DFT (PBEsol) gives BaMg2PNO8 (space group P3) a mean clamped-ion dielectric constant of 2.610, a polarization-averaged long-wavelength refractive index of 1.616 and a birefringence (ne − no) of 0.002.
DFT (PBEsol) gives NaBa3SrTa3O12 (space group R-3m) a mean clamped-ion dielectric constant of 4.767, a polarization-averaged long-wavelength refractive index of 2.183 and a birefringence (ne − no) of 0.003.